First-principles data

cubic AuZn(110)/tetragonal HfO₂(100) stack; r2SCAN+rVV10 (remark: this method failed a lab check: work of separation); work of separation: 1.17 J/m²